DFT results

Calculations on FeNiP in No. 6 (+1% (010) biaxial strain) with PBEsol yield a magnetic moment of 0.4 μB per atom.

With PBEsol, we obtain for γ-HMnO₂ (pressurized to 8 GPa) a magnetic moment of 0.0 μB per atom.